First-principles data

## W replacing Hf near the interface of amorphous HfO₂ on a single WSe₂ layer, a-HfO₂ side, 3.4 Å from interface 1, site with 6 O nearest neighbors
HSE06+D3(BJ) results
remark: one site in one model; one charge is only metastable; this method missed its lab check
(0/-1) charge transition level above the VBM of monolayer WSe₂: 2.04 eV
thermodynamic (0/-1) charge-state transition level below the CB minimum of single-layer WSe₂: -0.29 eV
(0/-1) charge transition level above the VBM of amorphous HfO₂: 4.39 eV
CTL (0/-1) depth below the a-HfO₂ CBM: 1.16 eV

## amorphous In-Ga-Zn oxide (In:Ga:Zn = 3:2:1), O atom (bonded to 4 In and 1 Zn; 3.40 Å from the defect) at an O vacancy (charge 0; the missing O was bonded to 2 In, 1 Ga and 1 Zn; nearest metals Zn at 1.5 Å, Ga at 1.7 Å, In at 2.2 Å, In at 2.7 Å and In at 3.2 Å)
HSE06 on r2SCAN geometries results
remark: such values missed their lab check; a learned potential made the glass
electric quadrupole coupling constant C_Q of the O-17 nucleus: -1.61 MHz

## alpha-AlF₃ (011̄2), 6-fold coordinated site, reaction Al(CF3COO)2* + F* + CF3COOH(g) → Al(CF3COO)3* + HF(g) at a top Al atom (originally bonded to 6 F), A = 1.92 nm² per surface cell
r2SCAN+rVV10 results
remark: not checked against measurements; a state may be metastable
ΔE_rxn for the ligand-uptake step: 0.81 eV

## the aqueous equilibrium [Zn(H2O)6]²⁺ + C5H7NO4²⁻ ⇌ [Zn(C5H7NO4)(H2O)4] + 2 H2O, ligand, in any protonation state: L-glutamate
PBE0-D3(BJ)/SMD//B3LYP-D4 with 12 explicit outer waters results
remark: the same calculation in ωB97M-V/SMD missed its lab check; the method's mean absolute error on like measurements is 3.3 log units
log K for binding at 25 °C: 10.0

## diamond (C), magnesium-beryllium pair (Mg_C–Be_C), charge +1, spin 1/2, about Cs symmetry, nucleus: C with 4 C at 1.53 to 1.54 Å, 2.38 Å from the atom with the most spin, mean of 2 alike
r2SCAN on HSE06 geometries results
Voronoi spin population of the atom: 0.034 electrons

## AlN, vacancy-gallium pair (V_N–Ga_Al), total spin moment of 0 μB in the -1 charge state and 1 μB in the -2 charge state, with a metastable structure in the -1 charge state
HSE results
remark: a lower electronic state was found; such values missed their lab check
full width at half maximum of the emission band at 0 K for hole capture at charge -2: 0.47 eV

## the transition state of the gas-phase abstraction Ru(cod)(CO)3 + O → Ru(cyclo[CH2CH2CHCHCH2CHCHCH])(CO)3 + OH, triplet path; cod: 1,5-cyclooctadiene
ωB97X-D3(BJ) results
absolute value of the imaginary frequency: 1860 cm-1
Ru–O bond length (additional bond between the reactants): 2.04 angstrom
Mayer bond order for the additional inter-reactant Ru-O bond: 0.73
net Hirshfeld charge on the first reactant moiety: 0.36 e
total spin population on the atoms of the first reactant: 1.39

## CH₃O* on Al/Cu-terminated η2-CuAl(001), Miller indices in the b < c < a setting
optB88-vdW//rev-vdW-DF2 results
remark: the same calculation in rev-vdW-DF2 missed its lab check
energy of formation from CH₄(g), H₂O(g) and H₂(g): -0.58 eV

## Zn_Al near the a-Al₂O₃/a-InGa₃Zn₂O₈ interface, a-Al₂O₃ side, 2.0 Å from interface 2, site with 4 O nearest neighbors
r²SCAN results
remark: one site in one model; shallow levels aren't counted
thermodynamically stable charge state with E_F at the valence band maximum of amorphous InGa₃Zn₂O₈: 1 e
stable charge state with the Fermi level at the conduction band minimum of a-InGa₃Zn₂O₈: -1 e

## gaseous GeMe3(tBu), name: (tert-butyl)trimethylgermane
binary-encounter-Bethe (BEB) theory on G0W0 levels//ωB97X-D3(BJ) results
remark: not checked against measurements
electron-impact TICS at 10 eV: 0.110 Å²
electron-impact TICS at 12 eV: 0.904 Å²
electron-impact TICS at 15 eV: 3.41 Å²
electron-impact TICS at 20 eV: 9.57 Å²
electron-impact TICS at 30 eV: 18.1 Å²
electron-impact TICS at 50 eV: 24.5 Å²

## Ge-centred dangling bond with Si₂Ge back-bonds near the SiO₂/Si₀.₂₅Ge₀.₇₅(001) interface with Si₀.₂₅Ge₀.₇₅ at its own relaxed lattice constant, 0.9 Å into the Si0.25Ge0.75 from interface 1, total charge 0, reaction: Ge-H + H2O → Ge-OH + H2
HISS results
remark: one path at one site in one model; the products have a lower arrangement; not checked against measurements
energy of the reaction end point, taking the isolated charge-neutral passivated site plus H₂O(g) as zero: 0.89 eV

## amorphous InGaO_x (In/Ga = 1/5), O atom (bonded to 1 In and 2 Ga; 3.86 Å from the defect) at an O vacancy holding two H (charge 0; as two H on metals; the missing O was bonded to 1 In and 2 Ga; nearest metals Ga at 2.0 Å, In at 2.0 Å, Ga at 2.4 Å, Ga at 3.0 Å and Ga at 3.2 Å)
LAK on r2SCAN geometries results
remark: such values missed their lab check; a learned potential made the glass
electric quadrupole coupling constant C_Q of the O-17 nucleus: 5.19 MHz

## GaN, nitrogen-boron pair (Nᵢ–B_Ga), charge +3, Cs symmetry, local vibrational mode: the 9th highest of 13, mostly of atoms other than the defect's N and B, in a phonon gap
r²SCAN results
remark: its lab check passed, but had no case like this
ν_harm(¹⁵N) − ν_harm(¹⁴N) for isotopic substitution of the defect N: -0.9 cm-1

## trivalent Si center back-bonded to two Si atoms and one O atom near the Si(001)/Al₂O₃ interface, 0.6 Å into the Si from interface 1, the upper (001) face of Si against Al2O3, total charge 0, reaction: Si• + H2S → Si-SH + H
r²SCAN results
remark: one path at one site in one model; the bonds that change differ from those named; the released atom ends up bonded, not free; only one step of a longer route, starting from an intermediate; not checked against measurements
activation energy of the reverse reaction: 0.24 eV

## bare TiN(100), Si atom (in Br3Si; bonded to 3 Br, and to Ti of the surface) of reacted SiBr4 (split into Br3Si (on Ti) and Br (on Ti)), coverage 0.86 per nm²
RPBE ΔSCF on r2SCAN+rVV10 geometries results
remark: its lab check passed, but had no case like this; other products may be lower
E_B(Si 2p3/2) (E_F = 0, calibrated to one experimental line): 101.52 eV

## interstitial H near the interface of Si3N4 on the polar faces of GaN, 2.7 Å into the amorphous Si3N4 from interface 1, the Ga face, (0001), of GaN against Si3N4, bonded to 1 N at charge +2, bonded to 1 Si at charge -1
HSE results
remark: one site in one model; one charge is only metastable; the defect moves or rebonds away from this site; the H stays a proton, with its electrons on the stack's own atoms; this method missed its lab check; includes rebonding
trap energy E_T − E_v in GaN band-edge reference, vertical transition 0 → +1: 1.22 eV
reorganization energy in the final charge state, q = 0 → +1: 2.06 eV
configuration-coordinate difference ΔQ between the +1 and 0 charge states: 11.5 amu^½ Å